wurtzite GaN in No. 186, vacancy–Sc defect pair (V_N–Sc_Ga), spin-polarized, total moment 0 μB at charge state +3 and 1 μB at charge state +2, not the lowest-energy structure but a metastable one at charge state +2 / HISS (remark: the pair isn't bound at some charges; such values missed their lab check) / vertical emission energy for recombination of a conduction band electron with the defect in charge state +3 2.07 eV / E_opt (vertical), hole photoionization to the valence band from charge +3 1.99 eV
m-HfO2, Ti substituting for Hf, spin-polarized, total moment 1 μB at charge state -1 and 2 μB at charge state -2 / HISS (remark: the host also self-traps holes; such values missed their lab check) / vertical emission energy for radiative hole capture at charge state -2 4.83 eV
beta-Si3N4 in P63/m, Ge on N's site, on the N site with 3 Si neighbours at a mean 1.73 Å, net spin 1 μB at charge 0 and 0 μB at charge -1, in a metastable form at charge -1 / r²SCAN (remark: one charge is never the lowest (negative U); such energies were too low in their lab check) / vertical emission energy for recombination of a conduction band electron with the defect in charge state 0 0.71 eV / Franck-Condon photoionization energy for electron release from charge -1 2.12 eV / vertical emission energy for radiative hole capture at charge state -1 2.87 eV / E_opt (vertical), hole photoionization to the valence band from charge 0 4.28 eV
diamond (C), single vacancy, spin-polarized, total moment 1 μB at charge state +1 and 0 μB at charge state 0 / r²SCAN (remark: the spin is unsure; may be a broken-symmetry spin state; such energies were too low in their lab check) / vertical emission energy for recombination of a conduction band electron with the defect in charge state +1 3.87 eV / Franck-Condon photoionization energy for electron release from charge 0 4.07 eV / vertical emission energy for radiative hole capture at charge state 0 0.28 eV / E_opt (vertical), hole photoionization to the valence band from charge +1 0.48 eV
InGaZnO4 in P2/m, vacancy of Ga next to interstitial H, with its cations ordered, net spin 1 μB at charge -1 and 0 μB at charge -2 / HSE06 (remark: one charge is never the lowest (negative U); such energies were too low in their lab check) / vertical emission energy for recombination of a conduction band electron with the defect in charge state -1 0.57 eV / Franck-Condon photoionization energy for electron release from charge -2 2.47 eV / vertical emission energy for radiative hole capture at charge state -2 0.55 eV / E_opt (vertical), hole photoionization to the valence band from charge -1 2.45 eV
zinc-blende SiGe, Pd substituting for Si, chemically ordered alloy, total spin moment of 1 μ_B in the +1 charge state and 0 μ_B in the 0 charge state / r²SCAN (remark: the same atoms are lower as another defect; the spin is unsure; such energies were too low in their lab check) / vertical emission energy for recombination of a conduction band electron with the defect in charge state +1 0.52 eV / Franck-Condon photoionization energy for electron release from charge 0 0.73 eV / E_opt (vertical), hole photoionization to the valence band from charge +1 0.25 eV
diamond cubic Si in Fd-3m, interstitial Mg, net spin 0 μB at charge +2 and 1 μB at charge +1 / r²SCAN (remark: depends on the cell's size; such energies were too low in their lab check) / vertical emission energy for recombination of a conduction band electron with the defect in charge state +2 0.21 eV / Franck-Condon photoionization energy for electron release from charge +1 0.22 eV / vertical emission energy for radiative hole capture at charge state +1 0.55 eV / E_opt (vertical), hole photoionization to the valence band from charge +2 0.56 eV
alpha-quartz SiO2, As substituting for O, spin-polarized, total moment 0 μB at charge state +3 and 1 μB at charge state +2 / DD-r2SCAN (remark: it has rearranged away from the named sites; a lower electronic state was found; an unsure charge correction; a lower state was found; such values missed their lab check) / vertical emission energy for recombination of a conduction band electron with the defect in charge state +3 5.58 eV / Franck-Condon photoionization energy for electron release from charge +2 9.79 eV / vertical emission energy for radiative hole capture at charge state +2 0.79 eV / E_opt (vertical), hole photoionization to the valence band from charge +3 5.00 eV
monoclinic ZrO2, F interstitial defect, spin-polarized, total moment 1 μB at charge state 0 and 0 μB at charge state -1, not the lowest-energy structure but a metastable one at charge state 0 / DD-r2SCAN (remark: such values missed their lab check) / vertical emission energy for recombination of a conduction band electron with the defect in charge state 0 2.69 eV / Franck-Condon photoionization energy for electron release from charge -1 5.81 eV
A-La2O3, H interstitial defect, spin-polarized, total moment 1 μB at charge state 0 and 0 μB at charge state -1, not the lowest-energy structure but a metastable one at charge state 0 / r²SCAN (remark: one charge is never the lowest (negative U); such energies were too low in their lab check) / vertical emission energy for recombination of a conduction band electron with the defect in charge state 0 1.90 eV
4H-SiC, vacancy–Ga defect pair (V_C–Ga_Si), at the hexagonal Si site and the quasi-cubic C site, total magnetic moment 1 μB (charge 0) and 0 μB (charge -1), metastable state of charge 0 / HISS (remark: a lower electronic state was found; such values missed their lab check) / vertical emission energy for recombination of a conduction band electron with the defect in charge state 0 0.17 eV / Franck-Condon photoionization energy for electron release from charge -1 1.56 eV / vertical emission energy for radiative hole capture at charge state -1 2.13 eV / E_opt (vertical), hole photoionization to the valence band from charge 0 3.51 eV
beta-Ga2O3 in No. 12, As substituting for O, 3-fold Ga-coordinated O site, mean distance 1.91 Å, total magnetic moment 0 μB for q = +3 and 1 μB for q = +2, metastable configuration for q = +3 / HISS (remark: it has rearranged away from the named sites; one charge is never the lowest (negative U); such values missed their lab check) / vertical emission energy for recombination of a conduction band electron with the defect in charge state +3 0.15 eV / Franck-Condon photoionization energy for electron release from charge +2 4.43 eV
diamond-cubic Ge in Fd-3m, Sn on Ge's site next to interstitial H, net spin 1 μB at charge 0 and 0 μB at charge -1 / HSE06 (remark: one charge is never the lowest (negative U); such energies were too low in their lab check) / vertical emission energy for recombination of a conduction band electron with the defect in charge state 0 0.45 eV / Franck-Condon photoionization energy for electron release from charge -1 0.66 eV / vertical emission energy for radiative hole capture at charge state -1 0.14 eV / E_opt (vertical), hole photoionization to the valence band from charge 0 0.34 eV
sapphire (Al2O3), Pd substituting for Al, spin-polarized, total moment 2 μB at charge state -1 and 1 μB at charge state -2 / r²SCAN (remark: such energies were too low in their lab check) / vertical emission energy for recombination of a conduction band electron with the defect in charge state -1 0.59 eV / Franck-Condon photoionization energy for electron release from charge -2 3.50 eV / vertical emission energy for radiative hole capture at charge state -2 3.65 eV / E_opt (vertical), hole photoionization to the valence band from charge -1 6.56 eV